DFT results

r²SCAN gives Yb$_2$PbH$_2$ (I4/mmm) a ΔH$_f$ of -0.77 eV/atom.
r²SCAN+rVV10 predicts that MgPdBe$_4$ (F$\bar{4}$3m) has a ΔH$_f$ of -0.32 eV/atom.
Experiment gives LiBO2 (P21/c) a formation enthalpy of -1017.9 kJ/mol, or -2.6375 eV/atom. r²SCAN predicts that LiBO$_2$ (Pca2$_1$) has a ΔH$_f$ of -2.56 eV/atom.
GGA-PBEsol predicts that Ca$_5$Y$_7$Cu$_6$Si$_6$ (P$\bar{3}$m1) has a ΔH$_f$ of -0.52 eV/atom.